formula  functional  remark  energy of the proposed path's top above the separately adsorbed reactants [eV]
reaction TiBr* + H* → Ti* + HBr* on Si/Ti-terminated C54-TiSi2(131) (axes a < b < c)  optB88-vdW//rev-vdW-DF2  the same calculation in rev-vdW-DF2 missed its lab check; no saddle, and the path may rise further; the top lies below the separated reactants or products  2.06